| Crystal | Case | Method | Remark | Transition-state destabilization relative to the clean surface, both energies referenced to the gas (positive = less stable) [eV] |
|---|---|---|---|---|
| H abstraction from N2H4* forming NH2NH* and H* on Ir(111) functionalized with 3.1 acac per nm² | 1.61 nm² cell, acac: acetylacetonate | RPBE//rev-vdW-DF2 | the layer has a lower arrangement that the search missed; the barrier may be too high, as the path starts above the reactants' lowest state; the search may have missed a lower arrangement of the layer; the clean surface's cell may differ in width | 1.11 |
| cleavage of TaI5* into TaI4* + I* on a TaSi2(10-12) slab terminated by Si and pre-covered by 3.9 N(CH3)2 per nm² | 1.53 nm² surface supercell | rev-vdW-DF2 | this method missed its lab check on clean surfaces' barriers; the surface itself rearranges; the clean surface was searched harder than the layer; it binds differently on the clean surface; the clean surface's value is doubtful | 2.29 |
| reaction W(CH3)* → W* + CH3* on Si-terminated tetragonal WSi2(112) precovered with 14.5 Si per nm² | 1.24 nm² surface supercell | RPBE//rev-vdW-DF2 | the search may have missed a lower arrangement of the layer | 0.69 |
| reaction N2H4* → 2 NH2* on Ru(0001) precovered with 1.3 dmpd per nm² | 1.59 nm² cell, dmpd: 2,4-dimethylpentadienyl | RPBE//rev-vdW-DF2 | the clean surface's cell may differ in width | 0.32 |
| Mo(CH2CHCHCH2)3(ads) → Mo(CH2CHCHCH2)2(CH2CHCCH2)(ads) + H(ads) on Mo(110) at a NH precoverage of 9.1 nm⁻² | 1.75 nm² surface supercell | rev-vdW-DF2 | this method missed its lab check on clean surfaces' barriers; the layer has a lower arrangement that the search missed; it binds differently on the clean surface | 4.80 |
| reaction HCl* → Cl* + H* on Al-terminated Al3Ta(110) precovered with 9.3 C per nm² | 1.4 nm² surface supercell | RPBE//rev-vdW-DF2 | the layer has a lower arrangement that the search missed; the barrier may be far too high, as the path may not begin at the reactant's lowest pose; the surface itself rearranges; the layer rearranges into a higher form than its reference, and a lower one may exist; the search may have missed a lower arrangement of the layer; may include a further rebuilding of the surface | 0.27 |
| reaction Ti(N(CH3)2)2Cl2* → Ti(CH3NCH2)(N(CH3)2)Cl2* + H* on Al-terminated Al3Ti(110) precovered with 7.1 CH3 per nm² | 1.4 nm² surface supercell | r²SCAN+rVV10//rev-vdW-DF2 | the same calculation in rev-vdW-DF2 missed its lab check on clean surfaces' barriers; the layer has a lower arrangement that the search missed; the program warned about an electronic state; the search may have missed a lower arrangement of the layer; the layer is metastable; it binds differently on the clean surface | 2.06 |
| reaction Si2H6* → 2 SiH3* on Ni-terminated δ-Ni2Si(100) (axes b < a < c) precovered with 13.4 Si per nm² | 1.05 nm² surface supercell | optB88-vdW//rev-vdW-DF2 | the same calculation in rev-vdW-DF2 missed its lab check on clean surfaces' barriers; the clean surface was searched harder than the layer; it binds differently on the clean surface | 2.82 |